With CCSD(T)//ωB97X-D3(BJ), we obtain for the gas-phase dissociative electron attachment e⁻ + SnMe2I → SnMe2 + I⁻ (remark: not checked against measurements) a thermodynamic threshold (T = 0 K) of -1.19 eV.

With HSE06-D3(BJ) on r2SCAN+rVV10 geometries, we obtain for S/graphene (single atom, free-standing sheet, C₆-ring vacancy with its 6 edge atoms replaced by N) (at its landing spot on the sheet) (remark: the spin state depends on the k-mesh) a total magnetic moment of 2 Bohr magnetons.

With RPBE on rescaled r2SCAN geometries, we obtain for a free-standing (110) slab, 0.67 nm thick, of rhodium metal in Fm-3m (thickness: 5 atomic layers, adsorbate: Cl (ordered, top side only), coverage: 9.8 atoms/nm²) (remark: functionals differ widely on its moments) a density of states at the Fermi energy per conductor atom of 2.09 states/(eV atom).

With rev-vdW-DF2, we obtain for CFO on Cu(111) a shortest adsorbate-to-substrate O–Cu bond distance of 2.16 angstrom, a shortest adsorbate-to-substrate C–Cu bond distance of 1.93 angstrom, an intramolecular O–C bond length of the adsorbed species of 1.23 angstrom and an intramolecular C–F bond length of the adsorbed species of 1.36 angstrom.

Calculations on the reaction Si-O + HF → Si-F + H-O of one molecule with one Si-O bond in a-SiO2 with a low mass density (one representative site, d(Si–O) = 1.62 Å, ∠Si–O–Si = 129°, attacked Si bound to 4 O, leaving O to 2 Si) with transition-state theory on r2SCAN+rVV10 (remark: not checked against measurements; the glass is a bond-switching model; no tunnelling or back reaction) yield a pre-exponential factor including the ZPE term at 900 °C (log10 of the value in s⁻¹) of 11.7.

Calculations on the removal of one surface atom as MoBr5(g) on Br-covered Mo(110) at a coverage of 7.2 Br atoms/nm², starting from the clean surface (0.84 nm² surface cell) with rev-vdW-DF2//r2SCAN+rVV10 (remark: not checked against measurements; an upper bound) yield an energy required for removal at the least strongly held site found, any ligands being taken from the surface of 11.15 eV.

Calculations on the dissociation of Al(acac)(CH3)2* into Al(CH3)2* and acac* on Al/Rh-terminated RhAl(110) (acac: acetylacetonate) with harmonic transition-state theory on RPBE//rev-vdW-DF2 (remark: only an estimate, as no saddle converged) yield a log10 kb (s⁻¹ per site, unit coverages) at 300 °C of 10.6 and a log10 γ at 300 °C, γ = reaction probability per gas-surface collision of -19.8.

With r2SCAN+rVV10, we obtain for Li and V co-doped wurtzite AlN (16.7% and 16.7% of cation sites, respectively) (stress-free, Al32Li8V8N48 SQS supercell, one configuration) a crystal volume per cation-sublattice site of 21.23 Å3, a c/a lattice parameter ratio of 1.564, an average internal structural parameter u of 0.3976 and a net spin magnetization per simulation cell (FM initial moments) of 2 Bohr magnetons.

Calculations on N on O's site in amorphous In-Ga-Zn oxide (In:Ga:Zn = 5:1:6) (at an O site originally bonded to In at 2.03 Å, Zn at 2.05 Å, In at 2.09 Å, Zn at 2.44 Å, Fermi level at the conduction band minimum, against ½N2 and ½O2) with r²SCAN (remark: a learned potential made the glass; not checked against measurements, and a related check on crystals missed; one site in one model) yield an energy required to form the defect in charge state +1 of 4.91 eV and an energy required to form the defect in charge state -1 of 4.60 eV.

With HSE, we obtain for Zn at the Y position (Zn(Y)) in YAG (yttrium aluminum garnet) (remark: a lower state may be missing; not checked against measurements) a zero-phonon line energy E_ZPL for capture of an electron by the defect with charge 0 of 5.16 eV, a relaxation energy for electron capture in charge state 0 of 1.31 eV, an avg. phonon energy (e⁻ capture at q = 0) of 67 meV, a classical barrier height Eb for radiationless electron capture at defect charge 0 of 2.84 eV, an emission peak energy for radiative electron capture in charge state 0 of 3.86 eV and a full width at half maximum of the emission band at room temperature for electron capture at charge 0 of 0.75 eV.

With ωB97M-V/SMD//B3LYP-D4, we obtain for the splitting of the silicon model compound SiH2(OH)-Si(OH)3 at the Si-Si bond by the F⁻ anion in water (3 additional explicit water molecules, 1 M etchant, associative mechanism) (remark: this method missed its lab check; the vibrations don't confirm a saddle) a relative Gibbs energy of TS1 (Si-F formation, 25 °C, separated reactants taken as zero) of 36.9 kJ/mol.

With LAK on r2SCAN geometries, we obtain for an O atom (bonded to 1 In, 1 Ga and 1 Zn; 3.20 Å from the defect) at an O vacancy holding one H (charge -1; as H on metal; the missing O was bonded to 1 Ga and 3 Zn; nearest metals Ga at 1.7 Å, Zn at 1.8 Å, Zn at 2.1 Å, Ga at 3.7 Å and In at 3.7 Å) in a-InGaZnO4 at a low density of 4.75 g/cm³ (remark: such values missed their lab check; a learned potential made the glass; it may ionize in a larger cell; metals trap two of the electrons, and in HSE06 such forms are almost never as stable as charge +1) a ¹⁷O NMR quadrupolar coupling parameter C_Q of 4.90 MHz.

With optB88-vdW//r2SCAN+rVV10, we obtain for the reaction O-[C3H9Si]* + HfCp(NMe2)3 → O-Hf(C5H5)(NMe2)2* + [C3H9Si]NMe2 (HfCp(NMe2)3 = (cyclopentadienyl)tris(dimethylamido)hafnium) at a full inhibitor layer of (dimethylamino)trimethylsilane (bound by SiMe3(NMe2) + H* → SiC3H9* + C2H7N; 2.5 per nm²), less one molecule per cell, on amorphous HfO2 with 6.7 OH per nm² (1.19 nm² cell) (remark: not checked against measurements; one patch of a glass that a learned potential made; other bonds change too) a ΔE_rxn (separated reactants → adsorbed products) of -1.16 eV and an overall energy change of reaction from isolated reactants to isolated products of -0.53 eV.

With DD-RSH-CAM, we obtain for Hf at the Mo position (Hf(Mo)) in 2H-molybdenum diselenide in P6_3/mmc a minimum Hf–Se interatomic distance in charge state 0 of 2.60 angstrom, a Hf off-site displacement, q = 0 of 0.02 angstrom, a minimum Hf–Se interatomic distance in charge state -1 of 2.60 angstrom, a Hf off-site displacement, q = -1 of 0.02 angstrom, a minimum Hf–Se interatomic distance in charge state -2 of 2.60 angstrom and a Hf off-site displacement, q = -2 of 0.00 angstrom.

Calculations on the gas-phase dissociative ionization e⁻ + Ta(SiMe3)F4 → Ta(SiMe3)F3⁺ + F + 2 e⁻ with B2GP-PLYP-D3(BJ)//ωB97X-D3(BJ) (remark: not checked against measurements) yield a thermodynamic threshold (T = 0 K) of 12.69 eV.

Calculations on gaseous BMe2(OAc)⁺ (doublet, cation of: (acetato)dimethylborane) with ωB97X-D3(BJ) yield a minimum center–ligand bond length r(B–C) of 1.659 angstrom, a largest B–C separation between centre and ligand of 1.670 angstrom, a center-to-ligand B-O separation of 1.513 angstrom, an angle C-B-C of 98 deg, a smallest angle subtended at boron by its carbon and oxygen neighbours of 118 deg and a θ_max(C–B–O) of 119 deg.